Computed values

Within GGA-PBEsol, β-brass (CuZn) (Pm-3m) is found to have a density of states within about 0.2 eV of the Fermi energy of 0.245 states/eV per atom, an average Fermi velocity of 13.53 10⁵ m/s, an arithmetic mean of the Voigt and Reuss shear moduli of 38.23 GPa, a Young's modulus (Voigt–Reuss–Hill average) of 104.8 GPa, an elastic stiffness constant C11 of 144.0 GPa and an elastic stiffness constant C12 of 130.6 GPa. When it is measured, the shear modulus is 36.9 GPa (298 K, Hill average of single-crystal elastic constants, ultrasonic), the C11 is 129.1 GPa (bcc, single crystal, ordered) and the C12 is 109.7 GPa (bcc, single crystal, ordered). When CuZn (bcc) is measured, the Young's modulus is 98.067 GPa (polycrystal).
Within DFT-LDA, fluorite-type CoSi2 (uniaxially strained by +1.2% along [111]) is found to have a density of states within about 0.2 eV of the Fermi energy of 0.333 states/eV per atom, an average Fermi velocity of 7.602 10⁵ m/s, an elastic strain energy of 1.503 meV/atom and a tension-positive uniaxial stress of 3.109 GPa.
Within GGA-PBE, rocksalt HfN is found to have a density of states within about 0.2 eV of the Fermi energy of 0.312 states/eV per atom and an average Fermi velocity of 10.64 10⁵ m/s.
Within GGA-PBEsol, MoTiN2 (R-3m) (with the lattice vectors of ZrTiN2) is found to have a density of states within about 0.2 eV of the Fermi energy of 0.646 states/eV per atom and an average Fermi velocity of 4.713 10⁵ m/s.